Simulation summary

According to rev-vdW-DF2, the surface reaction SiClN(CH₃)₂(a) → N(CH₃)₂(a) + SiCl(a) over Si-terminated PtSi(011) (axes b < a < c) has a N-Si distance in the transition state (breaking bond) of 2.74 Å, a magnitude of the transition state's imaginary frequency (rigid slab) of 102 cm-1, a net Bader charge on the adsorbate in the transition state of -0.15 e and a zero-point correction to the forward barrier of -0.05 eV.
At the r²SCAN+rVV10//rev-vdW-DF2 level, Mo(cyclo[CCHCHCHCHCH])(CO)₃* on the Mo(110) surface (remark: the same calculation in rev-vdW-DF2 missed its lab check) shows a formation energy (against Mo(s), CH4(g), H2O(g) and H2(g)) of 8.72 eV.
At the r²SCAN+rVV10 level, the etch step (*O)3Si(OH) + H3PO4(g) → (*O)2Si(OH)(OPO(OH)2) + *OH (H3PO4 breaking the Si-O back bond) on SiO₂(101) surface in the α-cristobalite phase with a silanol number of 4.9 OH/nm² (single silanols) (computational cell spanning 1.63 nm² in the surface plane) (remark: charges from the smooth valence density) shows a total Bader charge of the atoms that came from the gas (at the transition state) of -0.13 e and a total Bader charge of the atoms that came from the gas (with the products adsorbed) of -0.13 e.
According to rev-vdW-DF2, atomic Cl adsorbed on Si-terminated ZrSi2(021) (axes c < a < b) has a zero-point energy change on adsorption of 0.03 eV, a net Bader charge on the adsorbate of -0.72 e, a work function change on adsorption (one adsorbate per 0.92 nm²) of -0.07 eV and a highest harmonic wavenumber of the adsorbate of 273 cm-1.
According to r²SCAN with semicore states, the 24 Ga atoms in low-density a-InGaZnO₄ model with ρ = 5.53 g·cm⁻³ (quenched sample no. 7, free of defects) (remark: such values missed their lab check; a learned potential made the glass) has a mean size of the quadrupole coupling C_Q of ⁷¹Ga (over all) of 19.1 MHz, a mean size of the quadrupole coupling C_Q of ⁷¹Ga (over the 18 bonded to 4 O) of 19.4 MHz and a mean size of the quadrupole coupling C_Q of ⁷¹Ga (over the 5 bonded to 5 O) of 15.2 MHz.
At the r²SCAN+rVV10 level, wurtzite GaN alloyed with Sc at 16.7% of the cation sites (ε = -3% (biaxial), (0001) film, Ga₄₀Sc₈N₄₈ SQS supercell, collective wurtzite-to-wurtzite inversion via the layered-hexagonal geometry) shows a spontaneous polarization (half the charge switched along c) of 139.8 μC/cm², a mean travel of the anions relative to the cations of 1.376 Å and an effective charge of an anion over its travel of -2.87 e.
According to r²SCAN+rVV10, MoOCl₄ at bare θ-TaN(0001) with Ta termination (coverage 1.12 per nm², reacted: split into MoCl2 (on Ta), O (on Ta) and 2 × Cl (on Ta), 1 Mo-O and 2 Mo-Cl bonds opened) (remark: the surface is metastable, as it has a lower form) has a nonlocal dispersion term of the adsorption energy of -0.98 eV.
At the TASK level, V_O defect in the interface region of a-SiO₂ on a-InGaZnO₄, interface model 2 (z = 0.5 Å into a-InGaZnO₄ (z = 0 at interface 2), bonding neighbors: 2 In, 1 Si) (remark: one site in one model; one charge is only metastable; the defect moves or rebonds away from this site; not converged with the cell's size; a lower structure may be missing; the same calculation in HSE06 missed its lab check) shows a transition level above valence band of amorphous InGaZnO4 (+2/+1) of 3.73 eV.
At the ωB97M-V//ωB97X-D3(BJ) level, gaseous Al(NMe2)3 (name: tris(dimethylamido)aluminium) shows a N 2p share of the orbital emptied by vertical ionization of 76 %, a H 1s share of the orbital emptied by vertical ionization of 18 % and a root-mean-square radius of the orbital emptied by vertical ionization of 2.0 Å.
According to ωB97X-D3(BJ), gaseous TaEtCl3 (name: trichloro(ethyl)tantalum) has a lowest Hirshfeld spin population on one Cl atom of 0.04 and a highest Hirshfeld spin population on one Cl atom of 0.06.
According to ωB97M-V//ωB97X-D3(BJ), electron-induced dipolar dissociation (DD) of an isolated AgO molecule into Ag⁺ and O⁻ (remark: not checked against measurements) has a thermochemical threshold energy at 0 K of 7.90 eV.
At the a collision-limit estimate on CCSD(T)//PBE0-D3(BJ) with Lindemann falloff level, the gas-phase reaction AlH(CH3)Cl → AlHCl + CH3 (remark: not checked against measurements) shows a log10 of an upper bound on the rate constant in s⁻¹ (300 °C, in 100 Pa of N2) of -14.4.